Calculated properties

Cu₃Cr₄Se₈ (Imm2, orthorhombic) | DFT (r2SCAN) | plasma frequency anisotropy ω_p,mid/ω_p,max along the principal axes: 0.93 | solar absorption efficiency of a flat surface: 65 % | visible light transmittance of a film 10 nm thick: 37 % | quasi-static Q_LSPR (−ε_1/ε_2) at 633 nm: 0.00 | optical reflectance for 633 nm light: 36 % | reflectance difference between polarizations at 633 nm: 2 points